Computed values

Q: What does WC give for YRuIn5 (space group P4/mmm)?
A: The electronic density of states near the Fermi level (within about 0.2 eV) is 0.403 states/eV per atom.

Q: What does LDA give for ScTaMoIr (space group F-43m)?
A: The electronic density of states near the Fermi level (within about 0.2 eV) is 0.971 states/eV per atom and the mean carrier speed at the Fermi energy is 3.286 10⁵ m/s.

Q: What does WC give for MgZnPt6 (space group Fm-3m) (-0.8% biaxial strain in the (111) plane)?
A: The electronic density of states near the Fermi level (within about 0.2 eV) is 0.877 states/eV per atom.

Q: What does HSE12 give for MgPdPtGe2 (space group I-4m2)?
A: The electronic density of states near the Fermi level (within about 0.2 eV) is 0.301 states/eV per atom.

Task: estimate the r2SCAN result for Cu3Au2AgPb2 (space group Amm2).
Answer: electronic density of states near the Fermi level (within about 0.2 eV) 0.306 states/eV per atom

Q: What does TASK give for Ta3Cu5 (space group P4/mmm) (+2.4% biaxial strain in the (001) plane, other dimensions held)?
A: The electronic density of states near the Fermi level (within about 0.2 eV) is 0.831 states/eV per atom.

Task: estimate the HISS result for NiV2Se6 (space group C2/m).
Answer: electronic density of states near the Fermi level (within about 0.2 eV) 0.148 states/eV per atom

Q: What does vdW-DF2 give for BaSrIrMg (space group R3m) ((0001) in-plane biaxial strain of +1.2%)?
A: The electronic density of states near the Fermi level (within about 0.2 eV) is 0.722 states/eV per atom.

Task: estimate the HSE06 result for MgIr2CoC (space group P4/mmm) (remark: doubtful: the run may have ended in a false, metastable or unconverged electronic or spin state).
Answer: electronic density of states near the Fermi level (within about 0.2 eV) 0.186 states/eV per atom, DOS spin polarization near EF -35.26 %, stiffness matrix element C11 515.9 GPa, stiffness matrix element C12 181.7 GPa, stiffness matrix element C13 90.67 GPa and stiffness matrix element C33 308.6 GPa

Q: What does HSE06 give for VMo5Si2 (space group P-4m2) (constrained to the VMo5Ge2 lattice)?
A: The electronic density of states near the Fermi level (within about 0.2 eV) is 0.392 states/eV per atom.

Task: estimate the HSE06 result for Ge7Si2C (space group R3m) (at 6 GPa).
Answer: electronic density of states near the Fermi level (within about 0.2 eV) 0.045 states/eV per atom

Q: What does HSE06 give for La2PdSb2 (space group P63/mmc) (at 1.5 GPa)?
A: The electronic density of states near the Fermi level (within about 0.2 eV) is 0.131 states/eV per atom.

Q: What does PBEsol give for CuAuSn (space group I4/mmm) (+1.2% axial strain in the [100] direction)?
A: The electronic density of states near the Fermi level (within about 0.2 eV) is 0.294 states/eV per atom, the elastic strain energy is 0.668 meV per atom and the σ (uniaxial, tension positive) is 0.966 GPa.

Q: What does HSEsol give for ScIr2In (space group Fm-3m)?
A: The electronic density of states near the Fermi level (within about 0.2 eV) is 0.088 states/eV per atom.

Q: What does rev-vdW-DF2 give for MoReTe4 (space group P-6m2)?
A: The electronic density of states near the Fermi level (within about 0.2 eV) is 0.664 states/eV per atom.

Q: What does r2SCAN-L give for Cd4Pd2GaAl (space group P-6m2)?
A: The electronic density of states near the Fermi level (within about 0.2 eV) is 0.232 states/eV per atom.